Computed values

F-43m BAs with [Si_As] = 2.3×10²¹ cm⁻³ (6.25% of As sites), periodic array of neutral dopants, at the undoped r2SCAN lattice, no spin-orbit coupling by r2SCAN (remark: not checked against measurements; the Fermi level is uncertain) -> Fermi level below the valence band edge 0.556 eV, Fermi level below the conduction band edge 1.848 eV
clean (001)-oriented monoclinic HfO2 surface, C atom (bonded to 3 F and C; C-F 1.31 to 1.43 Å, C-C 1.54 Å) of intact adsorbed hexafluoroacetylacetone (enol), coverage 0.95 per nm² by HSE06 ΔSCF on r2SCAN+rVV10 geometries (remark: its lab check passed, but had no case like this; the surface is metastable, as it has a lower form; at best metastable, as a reacted form is lower; a bond of the surface opens; less sure, as electrons probably drifted into a level that the hole pulls down) -> core-level C 1s binding energy (from the vacuum level of the adsorbate-free surface, calibrated to one measured line) 298.49 eV
clean (-111)-oriented monoclinic ZrO2 surface, Ti atom (in I3Ti; bonded to 3 I, and to 2 O of the surface) of reacted TiI4 (split into I3Ti (on O and Zr) and I (on Zr)), coverage 0.75 per nm² by r2SCAN ΔSCF on r2SCAN+rVV10 geometries (remark: not checked against measurements; other products may be lower; less sure for a transition metal in a compound) -> initial-state part of the Ti 2p3/2 shift (relative to Ti bonded to 4 I in gaseous titanium tetraiodide) -0.23 eV
cubic indium sesquioxide, defect pair of a zirconium-for-indium substitution and a zinc-for-indium substitution, in its lowest form at each charge by DD-r2SCAN (remark: not checked against measurements) -> lowest principal value of the elastic dipole (positive if it expands the crystal) (charge 0) -5.9 eV, middle principal value of the elastic dipole (positive if it expands the crystal) (charge 0) -4.6 eV, highest principal value of the elastic dipole (positive if it expands the crystal) (charge 0) -4.3 eV
α-cristobalite SiO2(101) with 4.9 single silanols per nm², band of the bend of OH bonded to La (one mode per cell) at the reacting site before the step La-O-H* + HfCl4 → La-O-HfCl3* + HCl (earlier: LaCp3 binds at O-H and loses Cp as CpH, then H2O replaces the grafted group's Cp with OH, releasing CpH (twice)), 1.6 nm² cell by PBEsol (remark: not checked against measurements; other bonds also changed, which the equation doesn't show; less sure, as it couples to atoms that were held) -> infrared intensity (per cell, field normal to the surface) 0.4 km/mol
bare InAs(110) surface, reaction Ga(C2H5)3(g) → Ga(C2H5)2* + C2H5* (dissociative adsorption; Ga(C2H5)2 goes to the As atom and C2H5 to the In atom) at two bonded surface atoms (bare In and bare As), 1.57 nm² cell by r2SCAN+rVV10 -> Ga-As distance at the transition state (a bond that the reaction forms) 2.54 Å, C-In distance at the transition state (a bond that the reaction forms) 2.36 Å, Ga-C distance at the transition state (a bond that the reaction breaks) 2.43 Å, lower bound on the transition state's imaginary frequency 43 cm-1
ordered Ga0.75Al0.25P in P-43m, interstitial titanium atom, an ordered alloy, in the growth that favours it most, with chemical potentials relative to the elements of -1.6 eV for Ti by r2SCAN with HSE06 band edges (remark: a lower state may be missing; not checked against measurements) -> formation energy with Fermi level at valence band top (charge +2) 1.39 eV, formation energy with Fermi level at valence band top (charge +1) 2.07 eV, formation energy with Fermi level at valence band top (charge 0) 4.04 eV, formation energy with Fermi level at valence band top (charge -1) 6.33 eV, formation energy with Fermi level in mid gap 3.21 eV
cleavage of the Sn–O bond by aqueous F⁻ in the Sn(OH)F2-OSn(OH)3 cluster model of SnO2, 3 further explicit waters, etchant at 1 mol/L, an alternative to the lowest path found, a path on which the metal first binds the new group by LC-ωPBE-D3(BJ)/SMD//B3LYP-D4 (remark: this method missed its lab check; the metal has fewer neighbors than in many solids, so may react far more easily than its film; the metal may hold too few waters; ωB97M-V's barriers on metals are below measured ones; forms with a further bridge, which can be much lower, were left out) -> Gibbs energy barrier at 25 °C (largest rise from the reactants or any minimum reached first) 71.1 kJ/mol
indium gallium oxide (amorphous, 2 In per 1 Ga), O atom (bonded to 3 In and 1 Ga at 1.92 to 2.43 Å), defect-free, quenched sample 4 by r2SCAN (remark: such values missed their lab check; a learned potential made the glass) -> quadrupole coupling C_Q of ¹⁷O 2.09 MHz, field-gradient asymmetry η 0.76
Cu interstitial near the SiO2/Si3N4 interface, 0.5 Å into the amorphous SiO2 from interface 2, bonded to 2 N + 2 O at charge +2, bonded to 1 N + 1 O + 2 Si at charge -1 by r2SCAN (remark: one site in one model; not converged with the cell's size; its depth differs with its charge; the same calculation in HSE06 missed its lab check) -> effective correlation energy U (charge 0) -0.08 eV
clean GaN(10-10) surface, etch step (*N)2(*NH)GaBr → the surface without it + GaBr(g) (GaBr leaving; once the site has reacted with 1 HBr), 0.99 nm² cell by r2SCAN+rVV10 (remark: it's only for a move to another site; the saddle covers only part of the step; the saddle may be that of another motion; charges from the smooth valence density) -> Bader charge of the reacting Ga atom at the transition state 1.47 e
Ta at the grain boundary of a Σ3 (112)[1-10] symmetric tilt bicrystal of fcc Ir, substituting for Ir, 1.38 solute atoms per nm² by PBEsol + SOC + Landauer transport (remark: the same calculation in r2SCAN missed its lab check on pure metals' clean boundaries; the solute hardly binds there; the solute's site lies off the boundary plane; may not be converged) -> specific resistance added to the clean boundary's 0.077 fΩ m², specific resistance 0.679 fΩ m², mean electron reflection probability 56.3 %, Landauer conductance per area 0.8300 ×10¹⁵ S/m²